Calculated properties

Task: estimate the r2SCAN on HSE06 geometries result for Ba_Hf–Liᵢ in monoclinic hafnium(IV) oxide (charge 0, spin 1/2, about C1 symmetry, nucleus: Ba with 8 O at 2.37 to 3.21 Å, part of the defect, 4.41 Å from the atom with the most spin) (remark: this charge is never the stable one).
Answer: Ba-137 NQCC -112 MHz and Voronoi spin population of the atom 0.015 electrons